r2SCAN on r2SCAN+rVV10 geometries run on hydroxylated m-ZrO2(-111) slab with 4.5 bridge-bonded OH per nm² of surface, N atom (bonded to 2 C and Ti, and to Zr of the surface; N-C 1.47 Å, N-Ti 2.00 Å, N-surface Zr 2.44 Å) of intact adsorbed Ti(NMe2)4, adsorption density 0.75 nm⁻² (remark: a bond of the surface opens) finished: Bader charge of N (ground state) = -1.26 e, Bader charge of N (with the core hole, counting its charge) = -1.20 e, adsorbate's gain of Bader electrons with the core hole (which overstates the charge transfer) = 0.19